compound  space group  case  theory  remark  result
(110)-oriented inverse Heusler Mn2CoSb surface  -  4.2 Å film  GGA-PBEsol  -  density of states within about 0.2 eV of the Fermi level 0.890 states/eV per atom; spin polarisation near the Fermi level -15.78 %; largest spin moment on one atom 3.681 μB
FePt3Ni4  Immm, orthorhombic  -  r²SCAN  -  density of states within about 0.2 eV of the Fermi level 0.804 states/eV per atom; spin polarisation near the Fermi level -72.45 %; largest spin moment on one atom 3.413 μB
PtCu3  Pm-3m  (311) surface, 4.4 Å film  r²SCAN  -  density of states within about 0.2 eV of the Fermi level 0.384 states/eV per atom
Ni4Au3  I4/mmm, tetragonal  -  GGA-PBEsol  -  density of states within about 0.2 eV of the Fermi level 1.230 states/eV per atom; spin polarisation near the Fermi level -68.29 %; largest spin moment on one atom 0.533 μB
Mg3Si2  -  (100) film, about 8 Å thick, with Li for the outermost Mg  HSE06  -  density of states within about 0.2 eV of the Fermi level 0.257 states/eV per atom
(11-20)-oriented CrRu3 surface  P-6m2, hexagonal  8.0 Å film  HSE06  -  density of states within about 0.2 eV of the Fermi level 0.668 states/eV per atom
(100)-oriented RuRh3 surface  I4/mmm, tetragonal  5.7 Å film  GGA-PBEsol  -  density of states within about 0.2 eV of the Fermi level 1.421 states/eV per atom
(110)-oriented Au4Sn2Bi3 surface  C2/m, monoclinic  7.9 Å film  WC  -  density of states within about 0.2 eV of the Fermi level 0.368 states/eV per atom
(11-20)-oriented HfTe surface  P-6m2, hexagonal  9.2 Å film  TM  -  density of states within about 0.2 eV of the Fermi level 0.602 states/eV per atom
TaMn2Si  Fm-3m, cubic  -  PBEsol+SOC  -  density of states within about 0.2 eV of the Fermi level 0.833 states/eV per atom; largest spin moment on one atom 0.538 μB; largest orbital moment on one atom, in size 0.015 μB
(100)-oriented ordered Sr0.5Ca0.5Si2 surface  I-4m2, tetragonal  10.8 Å film  GGA-PBEsol  doubtful  density of states within about 0.2 eV of the Fermi level 0.375 states/eV per atom
CaY2Ru  -  (110) thin film, about 10 Å thick (on the ordered crystal's own axes), with Sr for the outermost Ca  GGA-PBEsol  -  density of states within about 0.2 eV of the Fermi level 1.000 states/eV per atom